DFT results

Compound	Functional	Remark	Result
a single Al adatom on Ir(111) under 1.5% of biaxial tension	transition-state theory on PBEsol with r2SCAN+rVV10's prefactor	not checked against measurements	jump rate per path along the easiest diffusion direction at 25 °C 7e+07 s⁻¹; jump rate per path along the easiest diffusion direction at 100 °C 6.6e+08 s⁻¹; jump rate per path along the easiest diffusion direction at 250 °C 8.5e+09 s⁻¹; jump rate per path along the easiest diffusion direction at 400 °C 3.5e+10 s⁻¹
single Co adatom on a coherently strained Ni bilayer on a substrate of Cu(111)	transition-state theory on PBEsol	not checked against measurements; the added element's arrangement is assumed	jump rate per path along the easiest diffusion direction at 25 °C 1.8e+10 s⁻¹; jump rate per path along the easiest diffusion direction at 100 °C 5.1e+10 s⁻¹
isolated Pt adatom on Os(0001)	transition-state theory on r2SCAN+rVV10	this method missed its lab check on barriers	jump rate per path along the easiest diffusion direction at 25 °C 940000 s⁻¹; jump rate per path along the easiest diffusion direction at 100 °C 1.8e+07 s⁻¹; jump rate per path along the easiest diffusion direction at 250 °C 5.1e+08 s⁻¹; jump rate per path along the easiest diffusion direction at 400 °C 3.2e+09 s⁻¹
isolated Fe adatom on Au(111)	transition-state theory on RPBE with r2SCAN+rVV10's prefactor	the same calculation in r2SCAN+rVV10 missed its lab check on barriers	jump rate per path along the easiest diffusion direction at 25 °C 1e+11 s⁻¹